Simulation summary

compound  symmetry  method  remark  highest-frequency Γ mode without LO–TO splitting [1/cm]
rhombohedral holmium oxyfluoride (HoOF)  R-3m  r²SCAN  without LO-TO splitting  493